Calculated properties

| Crystal | Symmetry | Case | Functional | Result |
|---|---|---|---|---|
| Ho1 Se2(0 0 1) surface | P4/nmm | outermost layer Se, subsurface Ho | r2SCAN | outward shift δz of outer Se atoms with respect to mid-slab 0.09 Å |
| AuCrTe4 | P2/m | (100) surface, ending in Te over Te and AuCr | r²SCAN+rVV10 | outward shift δz of outer Te atoms with respect to mid-slab 0.04 Å |